Calculated properties

| formula | case | functional | remark | result |
|---|---|---|---|---|
| NEt3 adsorbed on dried amorphous SiO2, with strained, exposed Si and 1.4 free OH per nm² | undissociated, 0.69 molecules/nm² | r2SCAN+rVV10 | one small patch, and a learned potential made the glass; the surface is metastable, as it has a lower form | deformation energy of the surface 1.32 eV; deformation energy of the adsorbate 0.46 eV; interaction energy of the deformed adsorbate and surface -3.61 eV; nonlocal dispersion term of the adsorption energy -0.52 eV |
| WCl₅/fluorinated α-Al₂O₃(0001) (15.3 bridging F nm⁻²) | undissociated, 0.73 molecules/nm² | r2SCAN+rVV10 | - | deformation energy of the surface 0.00 eV; deformation energy of the adsorbate 0.00 eV; interaction energy of the deformed adsorbate and surface -0.39 eV; nonlocal dispersion term of the adsorption energy -0.32 eV; zero-point energy change on adsorption 0.01 eV; highest harmonic wavenumber of the adsorbate 418 cm-1 |
| C2H5OH* on an otherwise adsorbate-free Cu(100) facet | undissociated, 0.99 molecules/nm² | r2SCAN+rVV10 | - | deformation energy of the surface 0.04 eV; deformation energy of the adsorbate 0.02 eV; interaction energy of the deformed adsorbate and surface -0.79 eV; nonlocal dispersion term of the adsorption energy -0.27 eV |
| SiMe4 adsorbed on TiN(111), with a full layer of O in the places of the next N, and H on one O in three | undissociated, 1.08 molecules/nm² | r2SCAN+rVV10 | an idealized termination | deformation energy of the surface 0.00 eV; deformation energy of the adsorbate 0.05 eV; interaction energy of the deformed adsorbate and surface -0.57 eV; nonlocal dispersion term of the adsorption energy -0.35 eV |
| PH3 adsorbed on Si(100)-(2×1), with one Cl on each dimer atom | coverage 0.85 per nm², intact | r2SCAN+rVV10 | - | deformation energy of the surface 0.00 eV; deformation energy of the adsorbate 0.00 eV; interaction energy of the deformed adsorbate and surface -0.15 eV; nonlocal dispersion term of the adsorption energy -0.10 eV; zero-point energy change on adsorption 0.02 eV; highest harmonic wavenumber of the adsorbate 2411 cm-1 |
| SF₆ on an initially clean TiO₂(101) surface, anatase polymorph | undissociated, 0.86 molecules/nm² | r2SCAN+rVV10 | - | deformation energy of the surface 0.01 eV; deformation energy of the adsorbate 0.02 eV; interaction energy of the deformed adsorbate and surface -0.39 eV; nonlocal dispersion term of the adsorption energy -0.23 eV |
| adsorbed ClF₃ on a hydroxylated monoclinic HfO₂(1̄11) slab with 2.3 terminal OH, 2.3 bridging OH and 2.3 H₂O per square nanometre | undissociated, 0.76 molecules/nm² | r2SCAN+rVV10 | partly dissociated, with a bond stretched by over 18% | deformation energy of the surface 1.20 eV; deformation energy of the adsorbate 1.32 eV; interaction energy of the deformed adsorbate and surface -4.38 eV; nonlocal dispersion term of the adsorption energy -0.34 eV; zero-point energy change on adsorption 0.03 eV; highest harmonic wavenumber of the adsorbate 609 cm-1 |
| AlMe2(OiPr) adsorbed on hydroxylated bixbyite Y2O3(111), with 3.1 bridging OH per nm² | undissociated, 0.52 molecules/nm² | r2SCAN+rVV10 | - | deformation energy of the surface 0.56 eV; deformation energy of the adsorbate 1.10 eV; interaction energy of the deformed adsorbate and surface -5.25 eV; nonlocal dispersion term of the adsorption energy -0.59 eV |